- PdPtCu6 [P4/mmm]: r²SCAN Pd-site V_zz 0.08 ×10²¹ V/m², EFG asymmetry (Pd) 0.00, absolute value of eQV_zz/h at the palladium nucleus 1.33 MHz, frequency of the uppermost Pd NQR line 0.399 MHz
- Al₂NiTb [Cmcm]: r²SCAN heat of formation -0.68 eV/atom
- CrSbS₂ [R3̄m]: r²SCAN volume-specific absorption cross-section σ_abs/V of a small sphere in H₂O (400–700 nm) 17 μm²/μm³, volume-specific absorption cross-section σ_abs/V of a small sphere in H₂O (700–1350 nm) 8.9 μm²/μm³
- In₄PtRuSr₂ [Amm2]: r²SCAN real part of the relative permittivity at 633 nm -1.3, imaginary part of the relative permittivity at 633 nm 14
- ZrAgAu2 [Pmmn]: r²SCAN ε″ (interband, 3 eV) 7.5, ε″ (interband, 5 eV) 12
- Zn₃Cu₂Ti [P4/mmm]: r²SCAN bulk modulus 127 GPa
- Zn₃Ba₂Sb₂O₂ [I4/mmm]: r²SCAN Sb 5p orbital occupancy per atom 4.6, centre of gravity of the occupied Sb 5p states with respect to the Fermi energy -2.64 eV, O 2p orbital occupancy per atom 5.3, centre of gravity of the occupied O 2p states with respect to the Fermi energy -3.41 eV
- V₃O₄F₂ [P1̄]: r2SCAN+U shifted to the HSE06 gap refractive index n (λ → ∞) 2.38, ε_∞ 5.66, n at 589 nm 2.98, long-wavelength refractive-index anisotropy 0.315, birefringence Δn at 589 nm 0.622, energy at which direct absorption first reaches 1 per micrometre 1.85 eV